Calculated properties

In4Ga3Sn2 (#15) was studied in DFT (r2SCAN), where its nearest neighbours (Ga–Ga) equals 2.65 Å, its nearest neighbours (Ga–Sn) equals 2.85 Å, its nearest neighbours (In–Ga) equals 2.96 Å and its nearest neighbours (In–In) equals 3.00 Å.
La6RuAu2O (#14) was studied in DFT (r2SCAN), where its nearest neighbours (La–O) equals 2.63 Å, its nearest neighbours (La–Ru) equals 2.79 Å and its nearest neighbours (La–Au) equals 3.09 Å.
CsAgSiAs2 (#67) was studied in r2SCAN+rVV10, where its nearest neighbours (Si–As) equals 2.37 Å, its nearest neighbours (Ag–As) equals 2.49 Å and its nearest neighbours (Cs–As) equals 3.72 Å.
Within r2SCAN+rVV10, CuGaSnSe4 (#82) is found to have a nearest neighbours (Cu–Se) of 2.41 Å, a nearest neighbours (Ga–Se) of 2.42 Å and a nearest neighbours (Sn–Se) of 2.56 Å.